First-principles data

When ZnTiWO6 in P3, #143 is calculated with hybrid DFT (HSE06), the electronic dielectric constant is 4.67, the lowest optical phonon frequency ω_opt(Γ) is 130 cm⁻¹ and the wavenumber of the highest vibrational mode at the Brillouin zone center with TO–LO splitting is 876 cm⁻¹. When Si2BAsO8 in P-4, #81 is calculated with DFT (r2SCAN), the electronic dielectric constant is 2.56, the lowest optical phonon frequency ω_opt(Γ) is 65 cm⁻¹ and the wavenumber of the highest vibrational mode at the Brillouin zone center with TO–LO splitting is 1181 cm⁻¹. We ran r²SCANh on Rb4NaLu3Ta2O12 in C2, #5 and found that its electronic dielectric constant is 3.15, its lowest optical phonon frequency ω_opt(Γ) is 31 cm⁻¹ and its wavenumber of the highest vibrational mode at the Brillouin zone center with TO–LO splitting is 728 cm⁻¹. We ran r²SCANh on ZnBe4(CN2)5 in P4_2/mmc, #131 and found that its electronic dielectric constant is 2.74, its lowest optical phonon frequency ω_opt(Γ) is 26 cm⁻¹ and its wavenumber of the highest vibrational mode at the Brillouin zone center with TO–LO splitting is 2317 cm⁻¹.